Simulation summary

Compound & Symmetry & System & Functional & Result & experiment \\
\hline
LaAgOS & P3m1 & at 1.5 GPa & AM05 & theoretical band gap 0.21 eV & - \\
cubic BaTiO$_3$ & - & +3% biaxial strain in (110), no Poisson relaxation & HSE06 & theoretical smallest direct gap 2.861 eV & unstrained BaTiO3 (Pm-3m): band gap 3.41 eV (thermal gap from high-temperature equilibrium conductivity (above 600 C), conductivity minimum vs PO2) \\